InGaZnO$_4$ (amorphous), O atom (neighbours Ga at 1.86 Å (which has 4 O), Zn at 2.02 Å (4 O), In at 2.19 Å (5 O), In at 2.26 Å (6 O); 2.57 Å from the defect) at an O vacancy (charge 0; the missing O was bonded to 2 In, 1 Ga and 1 Zn; nearest metals In at 2.1 Å, Zn at 2.2 Å, In at 2.3 Å, Ga at 2.4 Å and Zn at 3.3 Å)
functional: r2SCAN ΔSCF
remark: not checked against measurements; a learned potential made the glass
O 1s core-level binding energy shift relative to the O average in the defect-free film: 0.99 eV